Calculated properties

According to r²SCAN+rVV10, a-GeSbTeSe (atomic ratio Ge:Sb:Te:Se = 41:28:15:16) (remark: a learned potential made the glass) has a ρ of 5.484 g/cm3, a Young's modulus of 34.8 GPa, a mean coordination of 3.16, a mean bond length of 2.640 Å and a ΔEf of 0.0424 eV/atom.
According to r2SCAN, amorphous In69Sn20Ga11 oxide (remark: a learned potential made the glass) has an εs of 15.8.
At the r²SCAN+rVV10 level, amorphous As11Te59Se30 (remark: a learned potential made the glass) shows a ρ of 5.240 g/cm3, a Young's modulus of 17.5 GPa, a mean coordination of 2.24, a mean bond length of 2.654 Å and a ΔEf of 0.0835 eV/atom.
According to r2SCAN, amorphous Co56B18P18Zr8 (remark: a learned potential made the glass) has a ρ of 7.377 g/cm3, a mean coordination of 11.1, a mean bond length of 2.438 Å and a ΔEf of -0.281 eV/atom.
At the r²SCAN+rVV10 level, a-AgAsSe (atomic ratio Ag:As:Se = 23:42:35) (remark: a learned potential made the glass) shows a ρ of 5.814 g/cm3, a Young's modulus of 32.5 GPa, a mean coordination of 3.79, a mean bond length of 2.603 Å and a ΔEf of 0.000839 eV/atom.
At the r2SCAN level, a-Si–Mg–Y–Ti–O–N (21.7 at.% Si, 7.7 at.% Mg, 6.2 at.% Y, 3.1 at.% Ti, 50.9 at.% O and 10.4 at.% N) (remark: a learned potential made the glass) shows a formation energy E_f of -2.738 eV/atom.
At the r2SCAN level, amorphous Ni68N26Ti6 (remark: a learned potential made the glass) shows a ρ of 7.480 g/cm3, a mean coordination of 10.2, a mean bond length of 2.402 Å and a ΔEf of -0.0389 eV/atom.
At the r²SCAN+rVV10 level, a-Sn–Si–Mg–O (23.1 at.% Sn, 7 at.% Si, 4.9 at.% Mg and 65 at.% O) (remark: a learned potential made the glass) shows a ρ of 5.337 g/cm3, a Young's modulus of 115 GPa, a mean coordination of the cations of 5.35, a mean bond length of 1.991 Å and a ΔEf of -2.10 eV/atom.
According to r2SCAN, a-GeSbTeSe (atomic ratio Ge:Sb:Te:Se = 14:23:56:7) (remark: a learned potential made the glass) has an εs of 35.6.
At the r²SCAN with HSE06's shift level, a-Si–B–Al–O–N (28.7 at.% Si, 8 at.% B, 3.2 at.% Al, 32.5 at.% O and 27.7 at.% N) (remark: a learned potential made the glass) shows a calculated E_Tauc of 4.93 eV and an optical constant n at 633 nm of 1.729.
According to r²SCAN+rVV10, a-Al–Lu–O (26.8 at.% Al, 13.2 at.% Lu and 60 at.% O) (remark: a learned potential made the glass) has a ρ of 5.578 g/cm3, a Young's modulus of 134 GPa, a mean coordination of the cations of 5.05, a mean bond length of 1.985 Å and a ΔEf of -3.41 eV/atom.
According to r²SCAN with HSE06's shift, melt-quenched amorphous As45Te35Se15S5 (at.%) (remark: a learned potential made the glass) has an optical constant n at 1550 nm of 3.774.
According to r²SCAN+rVV10, a-Sn–Ga–Si–O (20.1 at.% Sn, 11.3 at.% Ga, 3.9 at.% Si and 64.8 at.% O) (remark: a learned potential made the glass) has a ρ of 5.783 g/cm3, a Young's modulus of 120 GPa, a mean coordination of the cations of 5.32, a mean bond length of 1.988 Å and a ΔEf of -1.93 eV/atom.
At the r²SCAN+rVV10 level, a-In–Hf–O (34.8 at.% In, 4.3 at.% Hf and 60.9 at.% O) (remark: a learned potential made the glass) shows a ρ of 7.094 g/cm3, a Young's modulus of 108 GPa, a mean coordination of the cations of 5.69, a mean bond length of 2.150 Å and a ΔEf of -2.02 eV/atom.
According to r²SCAN+rVV10, a-GeTeSe (atomic ratio Ge:Te:Se = 34:36:30) (remark: a learned potential made the glass) has a ρ of 4.931 g/cm3, a Young's modulus of 20.0 GPa, a mean coordination of 2.69, a mean bond length of 2.535 Å and a ΔEf of -0.0610 eV/atom.
According to r2SCAN, a-Ti–Ta–Si–Zr–O (14.2 at.% Ti, 10.7 at.% Ta, 3.5 at.% Si, 3.2 at.% Zr and 68.5 at.% O) (remark: a learned potential made the glass) has an εs of 18.3.
According to r2SCAN, a-GeSbSe (atomic ratio Ge:Sb:Se = 29:22:49) (remark: a learned potential made the glass) has an εs of 23.0.
At the r²SCAN with HSE06's shift level, amorphous Si68Al26Ca6 oxynitride with 45% N (remark: a learned potential made the glass) shows a calculated E_Tauc of 5.24 eV and an optical constant n at 633 nm of 1.790.
According to r²SCAN+rVV10, a-SiC0.613 (ρ = 2.255 g/cm³) (remark: a learned potential made the glass) has a Young's modulus of 129 GPa, a mean bond length of 2.019 Å, a ΔEf of 0.325 eV/atom and a pressure of -5.1 GPa.
According to r²SCAN with HSE06's shift, amorphous Ba38Te62 oxide (remark: a learned potential made the glass) has a calculated E_Tauc of 3.84 eV and an optical constant n at 633 nm of 1.951.
According to r2SCAN, a-Ti–Si–Zr–O (16.7 at.% Ti, 11.3 at.% Si, 5.3 at.% Zr and 66.7 at.% O) (remark: a learned potential made the glass) has an εs of 14.9.
According to r²SCAN+rVV10, a-Y–Ti–O (25.6 at.% Y, 12 at.% Ti and 62.4 at.% O) (remark: a learned potential made the glass) has a ρ of 4.917 g/cm3, a Young's modulus of 132 GPa, a mean coordination of the cations of 6.31, a mean bond length of 2.206 Å and a ΔEf of -3.72 eV/atom.
According to r²SCAN with HSE06's shift, a-Hf–Si–Sr–Zr–O (18.7 at.% Hf, 8.3 at.% Si, 3.8 at.% Sr, 3.8 at.% Zr and 65.4 at.% O) (remark: a learned potential made the glass) has a calculated E_Tauc of 5.56 eV and an optical constant n at 633 nm of 1.917.
According to r²SCAN+rVV10, amorphous Si89H11 at 2.149 g/cm³ (remark: a learned potential made the glass) has a Young's modulus of 96.8 GPa, a mean coordination of 3.98, a mean bond length of 2.361 Å, a ΔEf of 0.248 eV/atom and a pressure of -0.35 GPa.